First-principles data

At the r2SCAN+rVV10 level, WS2 (#194) (2H, tensile loading ∥ [2-1-10], uniaxial stress state) (remark: the structure may change to another form before the highest stress) shows a true tensile stress (at 17.2% tensile strain) of 20.6 GPa, a true tensile stress (at 17.5% tensile strain) of 20.5 GPa, a true tensile stress (at 17.8% tensile strain) of 20.8 GPa, a true tensile stress (at 18.1% tensile strain) of 21.0 GPa, a true tensile stress (at 18.8% tensile strain) of 21.3 GPa and a true tensile stress (at 19.4% tensile strain) of 21.3 GPa.

According to r²SCAN, Ni2Al3 (#164) (D5_13, tensile loading in the [2-1-10] direction under uniaxial stress) has a true tensile stress (at 15% tensile strain) of 24.7 GPa.

According to RPBE, NbN (#225) (stretched along [221], otherwise unconstrained) (remark: in r2SCAN the structure is unstable, or nearly so, even before it's strained) has a true tensile stress (at 1% tensile strain) of 1.90 GPa, a true tensile stress (at 2.5% tensile strain) of 4.99 GPa, a true tensile stress (at 5% tensile strain) of 9.92 GPa, a true tensile stress (at 7.5% tensile strain) of 13.4 GPa, a true tensile stress (at 8.8% tensile strain) of 13.6 GPa and a true tensile stress (at 10% tensile strain) of 13.4 GPa.

At the r²SCAN level, an ordered alloy with Sc substituting for 1 of 16 Cu atoms in Cu (#225) (Cu15Sc, no net charge, symmetry Im-3m, stretched along [110], other stresses zero) shows a true tensile stress (at 7.5% tensile strain) of 3.85 GPa and a true tensile stress (at 10% tensile strain) of 2.65 GPa.

At the PBEsol level, IrAl3 (#194) (Na3As-type, uniaxial tension along [2-1-10], other stress components relaxed) (remark: past the first instability in r2SCAN) shows a true tensile stress (at 5% tensile strain) of 6.59 GPa, a true tensile stress (at 7.5% tensile strain) of 10.6 GPa, a true tensile stress (at 10% tensile strain) of 14.1 GPa, a true tensile stress (at 12.5% tensile strain) of 17.1 GPa, a true tensile stress (at 15% tensile strain) of 19.2 GPa and a true tensile stress (at 17.5% tensile strain) of 20.3 GPa.

According to RPBE, Co (P63/mmc) (in tension along [2-1-13], other stresses relaxed) has a true tensile stress (at 1% tensile strain) of 2.52 GPa, a true tensile stress (at 2.5% tensile strain) of 6.01 GPa, a true tensile stress (at 5% tensile strain) of 10.7 GPa and a true tensile stress (at 7.5% tensile strain) of 14.0 GPa.

At the r²SCAN level, AlN (#216) (stretched along [111], otherwise unconstrained) shows a true tensile stress (at 15% tensile strain) of 43.2 GPa, a true tensile stress (at 16.2% tensile strain) of 42.4 GPa and a true tensile stress (at 17.5% tensile strain) of 40.7 GPa.

According to PBEsol, an ordered alloy with Y on 1 of 16 Ru sites in Ru (P63/mmc) (neutral Ru15Y cell of symmetry P-6m2, in tension along [0001], other stresses relaxed) has a true tensile stress (at 15% tensile strain) of 31.2 GPa, a true tensile stress (at 17.5% tensile strain) of 31.0 GPa and a true tensile stress (at 20% tensile strain) of 30.3 GPa.

At the r²SCAN level, BN (#186) (wurtzite phase, under uniaxial tensile stress in the [2-1-10] direction) (remark: past the first instability in r2SCAN) shows a true tensile stress (at 17.5% tensile strain) of 89.4 GPa, a true tensile stress (at 20% tensile strain) of 92.2 GPa, a true tensile stress (at 22.5% tensile strain) of 93.0 GPa, a true tensile stress (at 25% tensile strain) of 92.5 GPa and a true tensile stress (at 27.5% tensile strain) of 90.1 GPa.

At the RPBE level, an ordered alloy with In on 1 of 16 W sites in W (Im-3m) (neutral W15In cell of symmetry Pm-3m, in tension along [100], other stresses relaxed) shows a true tensile stress (at 1% tensile strain) of 3.19 GPa, a true tensile stress (at 2.5% tensile strain) of 7.55 GPa, a true tensile stress (at 5% tensile strain) of 13.6 GPa, a true tensile stress (at 7.5% tensile strain) of 17.7 GPa, a true tensile stress (at 10% tensile strain) of 19.7 GPa and a true tensile stress (at 12.5% tensile strain) of 20.3 GPa.

At the r²SCAN level, Pt (Fm-3m) (in tension along [100], other stresses relaxed) (remark: a lower, probably false magnetic state was set aside; sensitive to the electronic smearing) shows a true tensile stress (at 1% tensile strain) of 1.26 GPa, a true tensile stress (at 2.5% tensile strain) of 3.36 GPa and a true tensile stress (at 5% tensile strain) of 6.96 GPa.

According to PBEsol, TiN (#225) ([111] tensile test at a constant confining pressure of 8 GPa, other stresses relaxed, stress and strain measured from the hydrostatically compressed state) (remark: past the first instability in r2SCAN) has a true tensile stress (at 17.5% tensile strain) of 71.2 GPa.

At the PBEsol level, CdSe (#186) (wurtzite phase, under uniaxial tensile stress in the [10-10] direction) shows a true tensile stress (at 15% tensile strain) of 6.61 GPa, a true tensile stress (at 17.5% tensile strain) of 7.32 GPa, a true tensile stress (at 20% tensile strain) of 7.60 GPa, a true tensile stress (at 21.2% tensile strain) of 7.38 GPa and a true tensile stress (at 22.5% tensile strain) of 2.69 GPa.

At the r²SCAN level, MgF2 (#136) (rutile-type structure, uniaxial tension along [100], other stresses relaxed) shows a true tensile stress (at 15% tensile strain) of 12.6 GPa, a true tensile stress (at 17.5% tensile strain) of 14.3 GPa, a true tensile stress (at 20% tensile strain) of 15.7 GPa, a true tensile stress (at 22.5% tensile strain) of 16.5 GPa, a true tensile stress (at 25% tensile strain) of 16.9 GPa and a true tensile stress (at 27.5% tensile strain) of 16.9 GPa.

According to r²SCAN, Al3Sc (#221) (ordered fcc (L1_2), tensile axis ∥ [211], σ_ij = 0 except for the axial component) has a true tensile stress (at 1% tensile strain) of 1.91 GPa, a true tensile stress (at 2.5% tensile strain) of 4.48 GPa, a true tensile stress (at 5% tensile strain) of 7.97 GPa, a true tensile stress (at 7.5% tensile strain) of 10.4 GPa, a true tensile stress (at 10% tensile strain) of 11.6 GPa and a true tensile stress (at 12.5% tensile strain) of 12.7 GPa.

At the PBEsol level, SrF2 (#225) (CaF2-type, under uniaxial tensile stress along [110]) (remark: past the first instability in r2SCAN) shows a true tensile stress (at 30% tensile strain) of 10.5 GPa.